Calculated properties

Calculations on a neutral Na vacancy (V_Na) in NaFeAs (P4/nmm) (calculated in a cell of 24 atoms) with PBE (remark: doubtful) yield a mean outward shift of the defect site's first shell of neighbours of -0.013 Å and a largest shift of a host atom of 0.098 Å.
With PBE+D3(BJ), we obtain for a neutral Se vacancy (V_Se) (site 2 of 4) in WMoS2Se2 (P3m1) (calculated in a cell of 36 atoms) a mean outward shift of the defect site's first shell of neighbours of -0.080 Å and a largest shift of a host atom of 0.090 Å.
Calculations on a neutral O vacancy (V_O) (site 3 of 6) in La3YO6 (P3m1) (calculated in a cell of 30 atoms) with PBE yield a mean outward shift of the defect site's first shell of neighbours of 0.023 Å and a largest shift of a host atom of 0.085 Å.
With PBEsol, we obtain for a neutral Sc vacancy (V_Sc) (site 3 of 3) in YSc3InN5 (Imm2) (calculated in a cell of 30 atoms) a mean outward shift of the defect site's first shell of neighbours of 0.214 Å and a largest shift of a host atom of 0.240 Å.
Calculations on a neutral O vacancy (V_O) (site 4 of 6) in Ta3NbO10 (Amm2) (calculated in a cell of 28 atoms) with PBE yield a mean outward shift of the defect site's first shell of neighbours of 0.420 Å and a largest shift of a host atom of 0.789 Å.
Calculations on a neutral Ni vacancy (V_Ni) in LaNiSi (I41md) (calculated in a cell of 30 atoms) with PBE yield a mean outward shift of the defect site's first shell of neighbours of 0.160 Å and a largest shift of a host atom of 0.161 Å.
Calculations on a neutral Mg-on-Al antisite (Mg_Al) (site 2 of 2) in MgAl3B8 (Pmmm) (calculated in a cell of 48 atoms) with PBEsol yield a mean outward shift of the defect site's first shell of neighbours of 0.026 Å and a largest shift of a host atom of 0.029 Å.
Calculations on a neutral C vacancy (V_C) (next to 1 Ge and 3 Pb) in Pb3SiGe2C6 (P31m) (calculated in a cell of 36 atoms) with PBE yield a mean outward shift of the defect site's first shell of neighbours of -0.122 Å and a largest shift of a host atom of 0.162 Å.
Calculations on a neutral P vacancy (next to 3 Al and 1 In) in InAl2P2As (P3m1) (24-atom cell) with PBEsol yield a mean outward shift of the defect site's first shell of neighbours of -0.145 Å and a largest shift of a host atom of 0.780 Å.
Calculations on a neutral Al vacancy in Ti4InAlC2 (P-6m2) (under -1.5% of biaxial strain in the (0001) plane, 32-atom cell) with PBEsol yield a mean outward shift of the defect site's first shell of neighbours of 0.003 Å and a largest shift of a host atom of 0.027 Å.
Calculations on a neutral Sc-on-In antisite in Sc3InGa2N6 (P3m1) (48-atom cell) with r2SCAN yield a mean outward shift of the defect site's first shell of neighbours of -0.033 Å and a largest shift of a host atom of 0.051 Å.
Calculations on a neutral Bi-on-Te antisite (Bi_Te) (site 3 of 4) in kochkarite (PbBi4Te7) (P-3m1) (calculated in a cell of 36 atoms) with PBE+D3(BJ) yield a mean outward shift of the defect site's first shell of neighbours of -0.067 Å and a largest shift of a host atom of 0.069 Å.